DFT results

## interstitial O in loosely packed, low-density amorphous InGaZnO4 (5.24 g/cm³), at a site where it rests at charge 0 as a peroxide ion, with O bonded to Zn at 2.11 Å, In at 2.21 Å, and O bonded to Ga at 1.90 Å, In at 2.25 Å
HSE06 (relaxed in HSE06) results
remark: a learned potential made the glass; not checked against measurements, and a related check on crystals missed; one site in one model
E_c − ε(−1/0): 0.82 eV
ε(−1/0) − E_v: 1.57 eV